formula & symmetry & theory & remark & energy of formation [eV per atom] & measured \\
\hline
silver selenate (Ag$_{2}$SeO$_{4}$) & Fddd & r²SCAN & - & -0.54 & formation enthalpy -420.5 kJ/mol (298 K) \\
CuBSSe & Cc & PBEsol+D3(BJ) & doubtful: it includes the strain energy of another functional's geometry & -0.28 & - \\
Co$_{4}$PdAl$_{5}$ & P4/mmm & BEEF-vdW & doubtful: it includes the strain energy of another functional's geometry & -0.63 & - \\
Ti$_{4}$TaV$_{3}$N$_{4}$ & I4mm & PBEsol & - & -1.30 & - \\
ZnCd$_{7}$SeTe$_{7}$ & Pmm2 & r²SCAN & - & -0.57 & - \\
NaAl$_{2}$TaO$_{6}$ & R$\bar{3}$ & N12 & - & -2.66 & - \\
CaSb & R3m & rev-vdW-DF2 & doubtful: it includes the strain energy of another functional's geometry & -0.86 & - \\
HfTiSi$_{2}$O$_{8}$ & Imm2 & PBEsol & - & -2.88 & - \\
Zr$_{5}$TiZn$_{6}$ & Cmmm & SevenNet-0 (machine-learned potential) & doubtful: it relaxed to a cell whose proportions differ from the given one's by over 8% & -0.24 & - \\
Ti$_{5}$S$_{4}$ & I4/m & r²SCAN & - & -1.43 & - \\
HgIn$_{4}$As$_{4}$Se & R3m & PET-OMat-S (machine-learned potential) & - & -0.23 & - \\
WTi$_{2}$O$_{6}$ & P$\bar{3}$1m & PBEsol & - & -2.66 & - \\
InAl$_{2}$NP$_{2}$ & Imm2 & r2SCAN+D4 & - & -0.68 & - \\
V$_{2}$MnBr$_{6}$ & C2/m & LDA & not the ground state; doubtful: it includes the strain energy of another functional's geometry & -1.01 & - \\
Mg$_{2}$CdZnO$_{4}$ & P3m1 & r2SCAN+D3(BJ) & doubtful: it includes the strain energy of another functional's geometry & -2.12 & - \\
Fe5Co3 & I4/mmm & PET-OMat-S (machine-learned potential) & - & -0.05 & - \\
Cs2Mg2Zn6As5P & Fmm2 & SevenNet-l3i5 (machine-learned potential) & - & -0.40 & - \\
Y$_{3}$BiTe$_{2}$ & C2/m & HSE06 & doubtful: it includes the strain energy of another functional's geometry & -1.42 & - \\
YAgHfS4 & Imma & LDA & doubtful: it includes the strain energy of another functional's geometry & -1.55 & - \\
Sr$_{2}$Pd$_{6}$Cu$_{3}$Ag & P$\bar{6}$m2 & r²SCAN & - & -0.38 & - \\
Rb$_{2}$KCoH$_{6}$ & Fm$\bar{3}$m & r²SCAN & - & -0.29 & - \\
DyAgSb$_{2}$ & P4/nmm & SevenNet-0 (machine-learned potential) & - & -0.63 & - \\
MgHg$_{2}$Se$_{3}$ & Cm & HSE06 & - & -0.67 & - \\
ScTiNi & Pnma & vdW-DF2 & doubtful: it includes the strain energy of another functional's geometry & -0.38 & - \\